Computed values

rigid-ion Morse (force field) predicts that pseudobrookite-type magnesium dititanate (001) (14.8 Å film) has a surface energy of 1.4 J/m².